DFT results

Compound, Symmetry, Method, ΔEf [eV/atom]
NaAuO2, P21/c, r2SCAN, -0.88